{"compound": "CaFeO12Sb4", "space_group": "P-1", "method": "r2SCAN+U", "ΔEf [eV atom⁻¹]": -1.9}
{"compound": "SnSiF6", "space_group": "R-3m", "system": "(11-20) surface", "method": "r2SCAN+rVV10", "ionization potential [eV]": 8.9}
{"compound": "AlGaO4Zn", "space_group": "Imma", "method": "HSE06 hybrid DFT", "theoretical bandgap energy [eV]": 5.1}
{"compound": "B2CoNiTa", "space_group": "I-4m2", "system": "(114) surface plane, spin-unpolarized", "method": "r2SCAN meta-GGA", "surface energy σ [J m-2]": 3.2}
{"compound": "ordered Mg0.5Cd0.5I2", "space_group": "I-4", "system": "(100) surface plane", "method": "r2SCAN+rVV10", "surface energy σ [J m-2]": 0.3}
{"compound": "Mg2PdZnGe2", "space_group": "P-4m2", "method": "r2SCAN meta-GGA", "volume per atom [Å³/atom]": 18}
{"compound": "ReSi", "space_group": "P-6m2", "system": "(10-10) surface plane", "method": "r2SCAN meta-GGA", "surface energy σ [J m-2]": 2.6}
{"compound": "Be2O8V2Zn", "space_group": "P-3", "method": "r2SCAN meta-GGA", "shear modulus of elasticity [GPa]": 48, "modulus of elasticity [GPa]": 129}
{"compound": "RuAs4", "space_group": "P-1", "system": "wavelength: 980, thickness: 1000, diameter: 20, bias: 1, gap: HSE06, bands: hse06", "method": "a photodiode's simulation (drift-diffusion, with HSE06's gap and carriers and r2SCAN+rVV10's spectrum)", "remark": "for evenly absorbed light, since the calculation absorbs none", "photodiode 3 dB bandwidth [GHz]": 15.69, "J_sat [A/cm²]": 2824.2}
{"compound": "AgS2Sc", "space_group": "R3m", "method": "r2SCAN+rVV10", "ΔEf [eV atom⁻¹]": -1.4}
{"compound": "AsBr2Hf4N4", "space_group": "R-3m", "method": "r2SCAN+D4", "ρ_calc [g/cm³]": 8.94, "energy relative to the most stable decomposition products [meV atom⁻¹]": 27, "total density of states (TDOS) at EF [per eV per atom]": 0.11}
{"compound": "Al6Pd2Pt", "space_group": "P-3m1", "method": "r2SCAN meta-GGA", "lowest of the three principal plasma energies [eV]": 7.41, "ratio of the second-largest to the largest principal plasma energy": 1, "flat-surface absorptance averaged over the solar spectrum [%]": 17, "light transmittance τv of a layer of thickness 10 nm under daylight illumination [%]": 57, "−ε1/ε2 at 532 nm": 3.60, "reflectivity at 532 nm [%]": 85}
{"compound": "TiO2-II", "space_group": "Pbcn", "method": "HSE06 hybrid DFT", "ΔEf [eV atom⁻¹]": -3.2, "lab value": "TiO2 (rutile, P42/mnm): formation enthalpy -944 kJ/mol (298 K)"}
{"compound": "CaCu2O4", "space_group": "I4_1/a", "method": "r2SCAN meta-GGA", "ΔEf [eV atom⁻¹]": -1.5}
{"compound": "Al3MnNi2", "space_group": "Cmmm", "method": "r2SCAN meta-GGA", "ΔEf [eV atom⁻¹]": -0.5}
{"compound": "Fe3Ga3Mn2", "space_group": "Cmmm", "method": "r2SCAN meta-GGA", "magnetization M [μB/atom]": 1.6}
{"compound": "Cs2Ni2W3O12", "space_group": "P213", "method": "r2SCAN meta-GGA", "remark": "the magnetic order is undecided", "max. atomic moment [μB]": 1.69, "magnetic polarization J [T]": 0.00, "ferromagnetic stabilization energy relative to the lowest competing magnetic order [meV per magnetic atom]": -2}
{"compound": "Se3Ti", "space_group": "P2_1/m", "method": "HSE06 hybrid DFT", "theoretical direct band gap [eV]": 0.71}
{"compound": "ordered Hg0.5Cd0.25Zn0.25S", "space_group": "I-4", "method": "r2SCAN+rVV10", "ΔEf [eV atom⁻¹]": -0.5}
{"compound": "AsK2LiO4", "space_group": "P2_1", "method": "HSE06 hybrid DFT", "theoretical direct band gap [eV]": 5.84}
{"compound": "Al6Cu5LiP20Se4Si11", "space_group": "P1", "method": "HSE06 hybrid DFT", "magnetization M [μB/atom]": 0.0}
{"compound": "K3In3Ge12Si8", "space_group": "Pm-3n", "system": "temperature: 300", "method": "Boltzmann equation in PET-MAD, on a structure that the potential relaxed and DFT didn't", "MLIP-BTE ⟨κ_lat⟩ at 300 K [W/(m K)]": 2.90, "highest principal lattice thermal conductivity at 300 K from the Peierls–Boltzmann equation with a machine-learned force field [W/(m K)]": 2.90, "phonon thermal conductivity κph in the direction where it is lowest, from the Boltzmann equation with an ML potential at 300 K [W/(m K)]": 2.90, "κL anisotropy (max/min) at 300 K from the phonon BTE with an ML potential": 1.00, "MLIP-BTE average κ_lat at 300 K with no isotope scattering [W/(m K)]": 2.95, "mean ratio of phonon linewidth to phonon frequency at 300 K from the Boltzmann equation with MLIP force constants [%]": 1.33}
{"compound": "Bi6O12Po", "space_group": "R-3", "method": "r2SCAN meta-GGA", "ρ_calc [g/cm³]": 9.00, "energy relative to the most stable decomposition products [meV atom⁻¹]": 24, "atomization energy per atom [eV atom⁻¹]": 3.81}
{"compound": "O2SnZn", "space_group": "Pca2_1", "system": "gap: G0W0", "method": "the Bethe-Salpeter equation (on r2SCAN's bands, from G0W0's gap)", "theoretical lowest dipole-allowed excitonic transition energy (using the G_0W_0 gap) [eV]": 3.62}
{"compound": "Ge4MoO11", "space_group": "P-1", "system": "(100) surface", "method": "r2SCAN meta-GGA", "ionization potential [eV]": 8.0}
{"compound": "FeLa2NaO6", "space_group": "P2_1/c", "method": "r2SCAN+U", "volume per atom [Å³/atom]": 13}
{"compound": "NiAl2", "space_group": "Fm-3m", "method": "r2SCAN meta-GGA", "volume per atom [Å³/atom]": 15}
{"compound": "β-GaTe", "system": "carriers: electrons", "method": "PBEsol, with HSE06's band energies", "electron mobility along the highest-mobility axis (full matrix elements) [cm²/(V s)]": 300, "ab-plane electron mobility μe for tetragonal, trigonal or hexagonal symmetry [cm²/(V s)]": 290, "c-axis electron mobility (tetragonal, trigonal or hexagonal) [cm²/(V s)]": 300, "electron weighted mobility μw (mobility × DOS mass^(3/2)) [cm²/(V s)]": 140, "electron transport lifetime τtr [fs]": 47, "magnitude of the thermoelectric power α for electron doping of 10¹⁸ cm⁻³ within that model [μV/K]": 380}
{"compound": "BaLi2S2", "space_group": "I4/mmm", "system": "temperature: 300", "method": "Boltzmann equation in r2SCAN+rVV10", "average lattice thermal conductivity at 300 K from the Boltzmann transport equation with r2SCAN [W/(m K)]": 4.77, "minimum principal component of κph(300 K) from the BTE at the r²SCAN level [W/(m K)]": 4.10, "anisotropy factor κ_lat(max)/κ_lat(min) at T = 300 K from the BTE with the r2SCAN meta-GGA": 1.24, "mean phonon Γ/ω (r2SCAN+vdW, 300 K) [%]": 2.4, "off-diagonal share of the lattice thermal conductivity at 300 K from r2SCAN Boltzmann transport [%]": 3.10}
{"compound": "BMoS", "space_group": "P-3m1", "method": "r2SCAN meta-GGA", "volume per atom [Å³/atom]": 14}
{"compound": "DyTm3Hg4", "space_group": "Im-3m", "method": "r2SCAN meta-GGA", "ρ_calc [g/cm³]": 12.55, "energy relative to the most stable decomposition products [meV atom⁻¹]": 1, "total density of states (TDOS) at EF [per eV per atom]": 0.65}
{"compound": "Cd2O8Te3", "space_group": "C2/c", "system": "temperature: 300", "method": "r2SCAN meta-GGA", "lattice thermal conductivity along [001] at 300 K obtained by solving the BTE with r2SCAN force constants [W/(m K)]": 1.49}